Computed values

Compound	Symmetry	Method	Result
TiMo3W2PtCu	Pm	HSE06	atomic volume 15 Å3/atom
ZrTiSiGe	Pmmm, No. 47	MACE-MPA-0 (machine-learned potential)	E_form -0.5 eV/atom
SnZrO3	Amm2, No. 38	PBEsol	lowest Γ-point phonon frequency excluding acoustic modes (imaginary reported as negative) -141.7 cm⁻¹
KTlCdSnTe4	I222	revTPSS	E_form -0.5 eV/atom